Calculated properties

1. ordered ZnTe0.6S0.4 (I-4m2): r2SCAN+rVV10 V/N 24.4 Å³/atom
2. Ni2Ga3Bi2 (R-3m): PBE V/N 21.3 Å³/atom
3. CsMnHP3O10 (C2): r²SCAN computed band-gap energy 0.81 eV
4. BaGeN2 (Cmce): r²SCAN magnetization M 0.00 Bohr magnetons per atom
5. Li4CaAs2 (P6_3/mmc): r²SCAN crystallographic density D_x 2.86 g cm⁻³, ΔE vs. competing phases 46 meV per atom, cohesive energy of the solid 2.97 eV atom⁻¹
6. CsSn2 (P6_3/mmc): r²SCAN enthalpy of formation -0.26 eV atom⁻¹
7. cubic perovskite RbCoF3: spin-polarised G0W0 from HSE06 E(lowest unoccupied d) − E_CBM (G₀W₀/HSE06) 0.17 eV
8. TlNb(CN)3 (P-3m1): r²SCAN enthalpy of formation 0.26 eV atom⁻¹